{"compound": "In2NP", "space_group": "No. 156", "system": "carbon substitutional on nitrogen (site 1 of 3), 1-in-9 replacement", "method": "r2SCAN", "a-axis lattice constant [angstrom]": 3.828, "c-axis length [angstrom]": 19.27, "mean dopant-site bond length (CN = 4) [angstrom]": 2.237, "volumetric strain based on volume per atom [%]": 0.162}